As1 Mn1 S4 (space group No. 12) was studied in r2SCAN+rVV10, where its single-axis rms displacement u_rms (Mn, 298 K) equals 0.081 Å, its single-axis rms displacement u_rms (As, 298 K) equals 0.091 Å and its single-axis rms displacement u_rms (S, 298 K) equals 0.090 Å.
Eu2 I5 K1 (space group No. 14) was studied in r2SCAN+rVV10, where its single-axis rms displacement u_rms (K, 298 K) equals 0.202 Å, its single-axis rms displacement u_rms (Eu, 298 K) equals 0.135 Å and its single-axis rms displacement u_rms (I, 298 K) equals 0.145 Å.
Cs1 P7 (space group No. 57) was studied in r2SCAN+rVV10, where its single-axis rms displacement u_rms (Cs, 298 K) equals 0.170 Å and its single-axis rms displacement u_rms (P, 298 K) equals 0.149 Å.
Within r2SCAN+U, Al1 Mo1 O6 Sc2 (space group No. 146) is found to have a single-axis rms displacement u_rms (Sc, 298 K) of 0.062 Å, a single-axis rms displacement u_rms (Al, 298 K) of 0.061 Å, a single-axis rms displacement u_rms (Mo, 298 K) of 0.053 Å and a single-axis rms displacement u_rms (O, 298 K) of 0.069 Å.
Ba3 C3 Co1 N3 (space group No. 176) was studied in r2SCAN, where its single-axis rms displacement u_rms (Ba, 298 K) equals 0.106 Å, its single-axis rms displacement u_rms (Co, 298 K) equals 0.094 Å, its single-axis rms displacement u_rms (C, 298 K) equals 0.099 Å and its single-axis rms displacement u_rms (N, 298 K) equals 0.126 Å.
Sr5Cr3O12F (space group P21) was studied in r2SCAN+U, where its single-axis rms displacement u_rms (Sr, 298 K) equals 0.098 Å, its single-axis rms displacement u_rms (Cr, 298 K) equals 0.083 Å, its single-axis rms displacement u_rms (O, 298 K) equals 0.125 Å and its single-axis rms displacement u_rms (F, 298 K) equals 0.156 Å.
Within r2SCAN, Ti4GaC3 MAX phase is found to have a single-axis rms displacement u_rms (Ti, 298 K) of 0.052 Å, a single-axis rms displacement u_rms (Ga, 298 K) of 0.094 Å and a single-axis rms displacement u_rms (C, 298 K) of 0.059 Å.
Within r2SCAN, Be2 S1 Se1 (space group No. 115) is found to have a single-axis rms displacement u_rms (Be, 298 K) of 0.087 Å, a single-axis rms displacement u_rms (Se, 298 K) of 0.071 Å and a single-axis rms displacement u_rms (S, 298 K) of 0.073 Å.
Within r2SCAN, Fe2 Mg1 O6 S2 Sr4 (space group No. 115) is found to have a single-axis rms displacement u_rms (Sr, 298 K) of 0.080 Å, a single-axis rms displacement u_rms (Mg, 298 K) of 0.093 Å, a single-axis rms displacement u_rms (Fe, 298 K) of 0.067 Å, a single-axis rms displacement u_rms (O, 298 K) of 0.089 Å and a single-axis rms displacement u_rms (S, 298 K) of 0.092 Å.
CaHI (calcium hydride iodide) (space group No. 129) was studied in r2SCAN+rVV10, where its single-axis rms displacement u_rms (Ca, 298 K) equals 0.112 Å, its single-axis rms displacement u_rms (H, 298 K) equals 0.159 Å and its single-axis rms displacement u_rms (I, 298 K) equals 0.118 Å.
MoSi2-type Ti2Zn (space group I4/mmm) was studied in r2SCAN, where its single-axis rms displacement u_rms (Ti, 298 K) equals 0.081 Å and its single-axis rms displacement u_rms (Zn, 298 K) equals 0.097 Å.
Within r2SCAN, SrZn2Ti2O7 (space group Imm2) is found to have a single-axis rms displacement u_rms (Sr, 298 K) of 0.087 Å, a single-axis rms displacement u_rms (Zn, 298 K) of 0.091 Å, a single-axis rms displacement u_rms (Ti, 298 K) of 0.073 Å and a single-axis rms displacement u_rms (O, 298 K) of 0.093 Å.
Ni(VO)2(PO4)2 (space group P21/c) was studied in r2SCAN+U, where its single-axis rms displacement u_rms (Ni, 298 K) equals 0.071 Å, its single-axis rms displacement u_rms (V, 298 K) equals 0.063 Å, its single-axis rms displacement u_rms (P, 298 K) equals 0.061 Å and its single-axis rms displacement u_rms (O, 298 K) equals 0.086 Å.
Within r2SCAN, Sn(PO4)F (space group Pnma) is found to have a single-axis rms displacement u_rms (Sn, 298 K) of 0.070 Å, a single-axis rms displacement u_rms (P, 298 K) of 0.073 Å, a single-axis rms displacement u_rms (O, 298 K) of 0.109 Å and a single-axis rms displacement u_rms (F, 298 K) of 0.107 Å.
Within r2SCAN, YPd2B2C (space group I4/mmm) is found to have a single-axis rms displacement u_rms (Y, 298 K) of 0.085 Å, a single-axis rms displacement u_rms (Pd, 298 K) of 0.077 Å, a single-axis rms displacement u_rms (B, 298 K) of 0.094 Å and a single-axis rms displacement u_rms (C, 298 K) of 0.091 Å.
Within r2SCAN, Ba2 Ca1 O6 Pd3 (space group No. 69) is found to have a single-axis rms displacement u_rms (Ba, 298 K) of 0.138 Å, a single-axis rms displacement u_rms (Ca, 298 K) of 0.095 Å, a single-axis rms displacement u_rms (Pd, 298 K) of 0.086 Å and a single-axis rms displacement u_rms (O, 298 K) of 0.103 Å.
Within r2SCAN+U, NaNi(SO4)F·2H2O (space group No. 11) is found to have a single-axis rms displacement u_rms (Na, 298 K) of 0.149 Å, a single-axis rms displacement u_rms (Ni, 298 K) of 0.089 Å, a single-axis rms displacement u_rms (H, 298 K) of 0.173 Å, a single-axis rms displacement u_rms (S, 298 K) of 0.090 Å, a single-axis rms displacement u_rms (O, 298 K) of 0.122 Å and a single-axis rms displacement u_rms (F, 298 K) of 0.112 Å.
Within r2SCAN, half-Heusler TiRhSb is found to have a single-axis rms displacement u_rms (Ti, 298 K) of 0.068 Å, a single-axis rms displacement u_rms (Rh, 298 K) of 0.067 Å and a single-axis rms displacement u_rms (Sb, 298 K) of 0.066 Å.
Within r2SCAN, AlN (aluminum nitride) (space group No. 136) is found to have a single-axis rms displacement u_rms (Al, 298 K) of 0.057 Å and a single-axis rms displacement u_rms (N, 298 K) of 0.060 Å.
Within r2SCAN, SrMoO4 (strontium molybdate) (space group No. 14) is found to have a single-axis rms displacement u_rms (Sr, 298 K) of 0.104 Å, a single-axis rms displacement u_rms (Mo, 298 K) of 0.093 Å and a single-axis rms displacement u_rms (O, 298 K) of 0.135 Å.
Within r2SCAN, HfTi2Pd4Sb4 (space group I-42m) is found to have a single-axis rms displacement u_rms (Hf, 298 K) of 0.070 Å, a single-axis rms displacement u_rms (Ti, 298 K) of 0.077 Å, a single-axis rms displacement u_rms (Pd, 298 K) of 0.079 Å and a single-axis rms displacement u_rms (Sb, 298 K) of 0.078 Å.
Within r2SCAN, Lu2 O4 Zn1 (space group No. 12) is found to have a single-axis rms displacement u_rms (Lu, 298 K) of 0.065 Å, a single-axis rms displacement u_rms (Zn, 298 K) of 0.101 Å and a single-axis rms displacement u_rms (O, 298 K) of 0.077 Å.
Within r2SCAN, LaNbO4 (lanthanum niobate) (space group No. 13) is found to have a single-axis rms displacement u_rms (La, 298 K) of 0.067 Å, a single-axis rms displacement u_rms (Nb, 298 K) of 0.064 Å and a single-axis rms displacement u_rms (O, 298 K) of 0.086 Å.
F6 Ge1 Ni1 (space group No. 148) was studied in r2SCAN+U, where its single-axis rms displacement u_rms (Ni, 298 K) equals 0.077 Å, its single-axis rms displacement u_rms (Ge, 298 K) equals 0.071 Å and its single-axis rms displacement u_rms (F, 298 K) equals 0.100 Å.